Calculations on the wet-chemical step in which aqueous OH⁻ breaks the Si-Br bond on post-halogen-etch silicon (modeled as the cluster Si(SiH₃)₃-Br) (3 additional explicit water molecules, 1 M etchant, direct pathway without adduct formation) with ωB97M-V/SMD//B3LYP-D4 (remark: this method missed its lab check; rough, as its top isn't a saddle) yield a ΔE‡_elec(gas) contribution to ΔG‡ (25 °C) of -57.4 kJ/mol, a continuum solvation correction ΔΔG_solv to the free-energy barrier at 25 °C of 30.0 kJ/mol, a ZPE correction to the activation free energy at 25 °C of 10.5 kJ/mol, a thermal enthalpy contribution to the Gibbs free energy of activation at 25 °C of -0.7 kJ/mol and an activation entropy term −TΔS‡ at 25 °C of 56.1 kJ/mol.